Computed values

We ran HSE06 on r2SCAN+rVV10 geometries on a T-phase (P42/nmc) HfO2 (112) film with 8 layers of metal ions and vacuum on both sides (indexed in a 3.6 × 3.6 × 5.2 Å basis, double-sided replacement of oxygen with NH, 1 per side per 36 Å² cell) (remark: not checked against measurements; it may have no barrier to the lower form; only metastable) and found that its surface energy (mean of both faces, relative to the crystal and free NH3 and H2O at 0 K) is 2.0 J/m² and its energy relative to the bulk monoclinic (P21/c) phase and free NH3 and H2O at 0 K is 709.3 meV per cation.
We ran PBEsol on r2SCAN+rVV10 geometries on a free-standing (110) film of 8 cation layers cut from monoclinic (P21/c) Hf0.5Zr0.5O2 (Hf and Zr in alternate planes, with 3 NH3 taken up on each face per 38 Å² cell) (remark: not checked against measurements) and found that its surface energy (mean of both faces, relative to the crystal and free NH3 at 0 K) is 0.2 J/m², its energy relative to the bulk monoclinic (P21/c) phase and free NH3 at 0 K is 63.1 meV per cation, its energy of the crystal that it was cut from relative to the bulk monoclinic (P21/c) phase is 0.1 meV per cation and its energy change from the bare film (per NH3 taken up, negative if favorable) is -0.985 eV.
When a free-standing 4-cation-layer (0001) slab of hexagonal P-3m1 La2O3 (indexed on a 3.9 × 3.9 × 6.1 Å cell, 2×2 supercell, 1 O per face each replaced by 2 F, per 53 Å² cell) is calculated with one-shot HSE06 on r2SCAN+rVV10 orbitals and geometries (remark: not checked against measurements; it may have no barrier to the lower form; only metastable), the surface energy (mean of both faces, relative to the crystal and free HF and H2O at 0 K) is 0.1 J/m², the energy relative to the bulk hexagonal (P-3m1) phase and free HF and H2O at 0 K is 24.1 meV per cation, the energy change from the bare film (per O replaced by 2 F, taking up HF and giving off H2O, negative if favorable) is -2.216 eV and the change in ionisation energy from the bare film (from the bulk band edge, mean of both faces) is 0.03 eV.
We ran LDA on r2SCAN+rVV10 geometries on a freestanding (111) film of orthorhombic TiO2 (brookite, space group Pbca) with a thickness of 6 cation layers (indexing cell: 9.2 × 5.4 × 5.1 Å, adsorbates: none) (remark: not checked against measurements) and found that its surface energy (mean of both faces) is 1.1 J/m² and its magnitude of the difference between its faces' vacuum levels is 0.01 eV.
When a free-standing (110) film of 2 cation layers cut from rutile (P42/mnm) SnO2 (bare) is calculated with LDA on r2SCAN+rVV10 geometries (remark: not checked against measurements), the surface energy (mean of both faces) is 1.2 J/m², the energy relative to the bulk rutile (P42/mnm) phase is 833.0 meV per cation and the magnitude of the difference between its faces' vacuum levels is 0.00 eV.
We ran LDA on r2SCAN+rVV10 geometries on a free-standing ZrO2 slab (parent phase: monoclinic P21/c, orientation: (111), cation layers: 5) (49 Å² surface cell, 3 HCl added to each of the top and bottom faces) (remark: not checked against measurements) and found that its surface energy (mean of both faces, relative to the crystal and free HCl at 0 K) is -0.2 J/m² and its energy relative to the bulk monoclinic (P21/c) phase and free HCl at 0 K is -61.4 meV per cation.
When a free-standing (100) film of 6 cation layers cut from α-PbO2-type (Pbcn) GeO2 (indexed on a 4.3 × 5.3 × 4.8 Å cell, with 3 H2O taken up on each face per 25 Å² cell) is calculated with one-shot HSE06 on r2SCAN+rVV10 orbitals and geometries (remark: the same calculation in r2SCAN+rVV10 missed its lab check), the surface energy (mean of both faces, relative to the crystal and free H2O at 0 K) is -0.5 J/m² and the energy change from the bare film (per H2O taken up, negative if favorable) is -1.128 eV.
We ran PBEsol on the (5 5 -1)-oriented surface of Rh (#225) (non-reconstructed, misoriented from the (110) plane) (remark: not checked against measurements) and found that its surface energy is 2.8 J/m².